Simulation summary

Crystal  Symmetry  Case  Theory  Remark  Result  observed
YScGe2O7  C2, monoclinic  holes  r²SCAN + spin-orbit coupling  -  S (300 K, doping 1e+18 cm⁻³) 658 μV K⁻¹; S (300 K, doping 1e+19 cm⁻³) 460 μV K⁻¹; S (300 K, doping 1e+20 cm⁻³) 267 μV K⁻¹; S (300 K, doping 1e+21 cm⁻³) 110 μV K⁻¹  -
MnIn2TiO6  R3  -  r²SCAN+U and HSE06  signs depend on the cell's orientation  piezoelectric constant d11 -4.4 pC/N; piezoelectric constant d14 9.4 pC/N; piezoelectric constant d15 -13.4 pC/N; piezoelectric constant d22 -3.2 pC/N; piezoelectric constant d31 0.0 pC/N; piezoelectric constant d33 -6.9 pC/N  -
ZnBeGe2N4  I-4, tetragonal  holes  HSE06 + spin-orbit coupling  -  peak τ-scaled power factor σS²/τ at 300 K 19 ×10¹⁰ W/(m K² s); peak τ-scaled power factor σS²/τ at 600 K 61 ×10¹⁰ W/(m K² s); peak τ-scaled power factor σS²/τ at 900 K 100 ×10¹⁰ W/(m K² s)  -
ZnAlON  Pca21, orthorhombic  T/K = 600  r²SCAN  -  lattice thermal conductivity along the a axis 12 W/m-K; lattice thermal conductivity along [010] 10 W/m-K; c-axis lattice thermal conductivity 14 W/m-K  -
NaCa4(BO3)3  Ama2, orthorhombic  holes  r²SCAN + spin-orbit coupling  The holes are so heavy that they may hop rather than move in bands, which the calculation assumes  S (900 K, doping 1e+18 cm⁻³) 783 μV K⁻¹; S (900 K, doping 1e+19 cm⁻³) 585 μV K⁻¹; S (900 K, doping 1e+20 cm⁻³) 386 μV K⁻¹; S (900 K, doping 1e+21 cm⁻³) 182 μV K⁻¹  -
InAsTe3  P21/m, monoclinic  -  r²SCAN+rVV10  may be too low, without LO-TO splitting  ω_max 197 1/cm  -
Li6UO6 (hexalithium uranate)  R-3m, rhombohedral  holes  r²SCAN + spin-orbit coupling  -  S (900 K, doping 1e+18 cm⁻³) 782 μV K⁻¹; S (900 K, doping 1e+19 cm⁻³) 584 μV K⁻¹; S (900 K, doping 1e+20 cm⁻³) 387 μV K⁻¹; S (900 K, doping 1e+21 cm⁻³) 197 μV K⁻¹  -
YPtAs  P63/mmc, hexagonal  holes  r²SCAN + spin-orbit coupling  The undoped crystal's own electrons and holes change the coefficient by 10 μV/K or more up to 10²¹ per cm³ at 300 K, up to 10²¹ at 600 K and up to 10²¹ at 900 K, and the second set's often at heavier doping and lower temperature too. Those values, of which some even have their sign reversed, hang on the overlap, and on giving electrons and holes the same relaxation time. r2SCAN can close a real gap  S (900 K, doping 1e+18 cm⁻³) -15 μV K⁻¹; S (900 K, doping 1e+19 cm⁻³) -15 μV K⁻¹; S (900 K, doping 1e+20 cm⁻³) -15 μV K⁻¹; S (900 K, doping 1e+21 cm⁻³) -14 μV K⁻¹  -
spinel Ho2CdS4  -  -  r²SCAN+rVV10  -  Cd–S nearest-neighbor distance 2.55 angstrom; Ho–S nearest-neighbor distance 2.71 angstrom  -
MgFeF4  Cmmm  -  r²SCAN+U and HSE06  -  ωLO,max 608 1/cm  -
Ca3MgO4  Pmmm, orthorhombic  inner-shell 2p3/2 electrons of Ca atoms  HSE06  -  binding energy with respect to the top of the valence band 342.06 eV  -
BaTm2ZnO5  Pnma  -  HSE06  -  ε∞ 3.94; n 1.99; birefringence 0.013; optical reflectivity at photon energies below Eg 0.109; electronic polarizability volume 14.1 Å³ per formula unit  -
MgSn(AsO4)2  C2/m, monoclinic  -  r²SCAN  -  Fröhlich α (electrons) 1.76; binding energy of the electron polaron 117 meV; conduction-band polaron mass 0.55 m₀; Fröhlich coupling constant α for holes 5.15; polaron binding energy for holes 363 meV; average longitudinal optical (LO) phonon energy 65 meV  -
MgZn2N2  P-3m1  at 300 K  r²SCAN  -  100 × F_cubic/F_harmonic at classical thermal displacements 20; percentage share of four-phonon interactions in the scattering of heat-conducting phonons 23; Wigner coherence term as a percentage of total κL 14  -
Na3Tl3GeI8  R-3m, rhombohedral  -  r²SCAN+rVV10  -  phonon contribution to the Helmholtz free energy (T = 50 K) 11 meV/atom; phonon contribution to the Helmholtz free energy (T = 100 K) -1 meV/atom; phonon contribution to the Helmholtz free energy (T = 200 K) -40 meV/atom; phonon contribution to the Helmholtz free energy (T = 298 K) -92 meV/atom; phonon contribution to the Helmholtz free energy (T = 600 K) -294 meV/atom; phonon contribution to the Helmholtz free energy (T = 1000 K) -622 meV/atom  -
Ba2NiO4  I4/mmm  -  r²SCAN+U  -  root-mean-square displacement of Ba along one axis at 298 K 0.077 angstrom; root-mean-square displacement of Ni along one axis at 298 K 0.066 angstrom; root-mean-square displacement of O along one axis at 298 K 0.090 angstrom  -
MgGeF6 (magnesium hexafluorogermanate)  R-3, rhombohedral  T/K = 300  r²SCAN  -  lattice thermal conductivity κL of an individual 100 nm crystallite along the a axis 5.5 W/m-K; b-axis κph within one 100 nm crystallite 5.5 W/m-K; lattice thermal conductivity κL of an individual 100 nm crystallite along the c axis 7.0 W/m-K  -
Rb2Mn3S4  Ibam, orthorhombic  -  r²SCAN+rVV10  -  E_hull 0.0 meV/atom; cohesion energy 4.02 eV/atom; mass density 3.56 g/cm3  density = 3.42 g/cm³ (orthorhombic, Cs2Mn3S4 type, single crystal, X-ray)
Ca2ZrO4  Pbam, orthorhombic  T/K = 300  r²SCAN  -  median mean free path of heat carriers 26 nm; v_median of heat-carrying phonons 3.8 km s⁻¹; median phonon lifetime (heat-carrying modes) 6.1 ps  -
Sr2Fe3O3Se2  Pbam, orthorhombic  T/K = 600  r²SCAN  -  median group speed of heat-carrying modes in the direction of best heat conduction 2.3 km s⁻¹; τ_median of heat carriers along the axis of largest κ 1.1 ps  -
Gd2GeB2O8  Pbcn, orthorhombic  -  r²SCAN  -  ω_max 1150 1/cm; phonon band centre 489 1/cm; Debye temperature from the mean lattice vibrational frequency 938 K; width of the widest forbidden frequency range between phonon bands 35 1/cm; vibrational zero-point energy 90.9 meV/atom; constant-volume specific heat capacity at 298 K 0.388 J g⁻¹ K⁻¹  -
Zr3SnO8  P-43m, cubic  -  r²SCAN  -  phonon frequency ω of the mode with the highest Raman intensity 151 1/cm; percentage share of the strongest Raman line in the spectrum's area 59; Raman efficiency of the strongest peak 770 ×10⁻⁹ per cm per sr; total Raman scattering efficiency S 1300 ×10⁻⁹ per cm per sr; average ion-clamped dielectric constant 5.00  -
CoTi2Se4  C2/m, monoclinic  -  r²SCAN  has imaginary modes; without LO-TO splitting  highest optical phonon frequency at Γ 309 1/cm  -
Mg2FePtO6  R3, rhombohedral  T/K = 600  r²SCAN+U  -  lattice thermal conductivity κL of an individual 100 nm crystallite along the a axis 3.3 W/m-K; b-axis κph within one 100 nm crystallite 3.3 W/m-K; lattice thermal conductivity κL of an individual 100 nm crystallite along the c axis 2.8 W/m-K  -